r²SCAN run on cubic ordered Hf0.5Zr0.5Os [Fm-3m] finished: total magnetic moment per atom = 0.0 μB per atom
r²SCAN run on hexagonal GaAl2C [P63/mmc] finished: total magnetic moment per atom = 0.0 μB per atom